First-principles data

## Hf2N2O [P2_1/m], selenium-on-nitrogen substitution (Se_N) (4-fold site), 1 in every 16 substituted
DFT-PBEsol results
calculated maximum gap around the Fermi energy: 0.975 eV
calculated gap between the highest occupied and lowest unoccupied levels: 0.000 eV

## Nb2MnSi2 [P4/mbm]
HSE12s results
remark: not the ground state
D(E) averaged from about 0.4 eV below to about 0.4 eV above EF: 0.319 states/eV per atom
spin polarization near the Fermi level: 57.76 %
largest on-site spin moment: 4.163 μB

## La3Pt2CuIn3 [P-62m]
DFT-r2SCAN results
cell parameter a: 7.738 Å
c lattice constant: 4.128 Å
ρ_calc: 9.422 g cm⁻³
average nearest-neighbor distance: 2.935 Å
separation of the closest pair of atoms: 2.768 Å

## PdF5 [C2/c]
TM results
calculated Eg: 0.00 eV

## (110) Nb5W4Mo surface [P4/mmm], 9.1 Å thick
DFT-PBEsol results
electron work function: 4.65 eV

## Ca2MgCu4Si3 [P-4m2], Bi substituting for Si (4-fold site), 1 in 12
DFT-r2SCAN results
cell parameter a: 4.103 Å
c lattice constant: 10.24 Å
average nearest-neighbor distance at the 4-coordinate dopant site: 2.743 Å
ΔV/V (per-atom volumes): 2.545 %

## SrAuIn3 [Fmm2]
DFT-PBEsol results
calculated Eg: 0.00 eV

## (100) BaNiSi surface [P4/nmm], 12.0 Å thick
rMS-RPBEl results
remark: doubtful: it includes the strain energy of another functional's geometry
specific surface energy: 0.71 J/m^2

## Mg3IrCu [Cmcm]
r²SCAN+SOC results
D(E) averaged from about 0.2 eV below to about 0.2 eV above EF: 0.389 states/eV per atom

## (11-20) SnGeSeTe surface [R3m], 6.3 Å thick
HSEsol results
calculated Eg: 0.94 eV

## In2Ga3AsSb4 [Imm2], (100) surface, 6.6 Å film
DFT-r2SCAN results
calculated min. direct gap: 0.390 eV

## AgC4N3 [Ima2], boron-on-nitrogen substitution (B_N) (site 2 of 2), with 5.56% boron
GW (G₀W₀@r²SCAN) results
remark: doubtful
calculated maximum gap around the Fermi energy: 2.795 eV

## CoNi7 [Fm-3m]
DFT-r2SCAN results
cell parameter a: 6.969 Å

## Lu2Cu2In [P4/mbm]
DFT-HSE06 results
remark: doubtful: it includes the strain energy of another functional's geometry
formation energy: -0.41 eV/atom

## CdSnWO6 [P4_2nm]
DFT-PBEsol results
lowest optical phonon frequency at Γ (imaginary shown as negative): 63.56 cm^-1

## Mg2InN [R-3m]
DFT-PBEsol results
bulk modulus B0: 65 GPa

## TaW2SnS8 [Cm]
HSE06+D3(BJ) results
D(E) averaged from about 0.4 eV below to about 0.4 eV above EF: 0.193 states/eV per atom

## Y2CdMgAs2O2 [P-4m2]
DFT-r2SCAN results
me*: 1.19 m_0

## Cd5Zn5S8Se2 [Cm]
DFT-r2SCAN results
calculated maximum gap around the Fermi energy: 1.635 eV
calculated gap between the highest occupied and lowest unoccupied levels: 1.635 eV

## Ta2Nb2CrN5 [I4mm], (110) surface, 4.3 Å film
r²SCAN+rVV10 results
remark: not the ground state
D(E) averaged from about 0.2 eV below to about 0.2 eV above EF: 0.468 states/eV per atom
spin polarization near the Fermi level: 8.45 %
largest on-site spin moment: 2.877 μB

## Ba2NiF6 [P-3m1]
LDA+U results
remark: doubtful
me*: 4.41 m_0

## Nb11Mo [C2/m], neutral niobium vacancy defect (Vac_Nb) (site 2 of 5), 36-atom host supercell, Mo-rich regime
DFT-r2SCAN results
E_form: 3.07 eV

## (110) NbV5W4 surface [P4/mmm], 8.6 Å thick
DFT-HSE06 results
electron work function: 4.86 eV

## (100) Mg4Pt2Ga3 surface [C2/m], 13.6 Å thick
r²SCAN+D3(BJ)-ATM results
D(E) averaged from about 0.2 eV below to about 0.2 eV above EF: 0.247 states/eV per atom